Crystal; Space group; System; expt.; Method; Remark; Result
Sb2 Se3; Pnma; two-dimensional structure, 1 layer thick; Sb2 Se3 (Pnma): electron affinity 4.15 eV; PBE+D3(BJ); -; electron affinity 4.4 eV
rock-salt BaTe; Fm-3m; (1 1 0)-oriented surface, film 4.9 angstroms in thickness; BaTe (cubic, Fm-3m): ionisation energy 4.8 eV (298 K, photoelectric threshold); PBEsol; -; ionization energy 4.4 eV
As2 Ga1 In5 N4; Cm; -; -; PBE; -; volume 19 Å³/atom
InGa2Al3P6; Cm; Si substituting for Ga, 1 in 6; -; PBEsol; -; "lattice constant a 6.741 Å; lattice constant b 11.69 Å; lattice constant c 6.734 Å; mean distance from the doped site to its 4 nearest neighbours 2.277 Å; change in volume per atom -0.816 %"
Al2 Ga1 In1 P4; R3m; P(Ga)⁰ defect, periodic cell with 32 atoms; -; PBEsol; -; calculated gap between filled and empty levels 0.000 eV
wurtzite CdS; P63mc; Au(Cd) defect, 1-in-18 replacement; -; PBEsol; -; substitution energy 2.4 eV
Al1 Ga4 In2 Sb7; R3m; Se(Sb) defect (site 2 of 7), x_Se = 4.76%; -; PBE; -; "lattice constant a 4.497 Å; lattice constant c 76.38 Å; mean distance from the doped site to its 4 nearest neighbours 2.725 Å; change in volume per atom -0.064 %"
Sb2SeTe2; R-3m; sheet, 1 layer; -; r²SCAN+rVV10; doubtful; electron affinity 4.1 eV